Computed values

r²SCAN+rVV10 gives KBiP2S6 (#4) a formation energy of -0.64 eV per atom.
r²SCAN predicts that Pd12GaBi3 intermetallic (#123) has a formation energy of -0.29 eV per atom.
r²SCAN gives a (1 0 4) slab of thorium iridium silicide ThIr2Si2 (#129) a surface energy of 1.89 J/m².
r²SCAN gives CuGeF6 (#139) a volume of 13.8 Å³ per atom.